Computed values

compound	system	method	remark	energy change on dopant segregation from the film center (negative if energetically preferred) [eV per Gd]
free-standing ZrO<sub>2</sub> slab (parent phase: monoclinic P21/c, orientation: (-111), cation layers: 6)	2 H<sub>2</sub>O on each face, 2 Gd_Zr + 1 V_O per 44 Å² cell, dopants in the subsurface cation layer	r²SCAN on r²SCAN+rVV10 geometries	the same calculation in r2SCAN+rVV10 missed its lab check	-0.246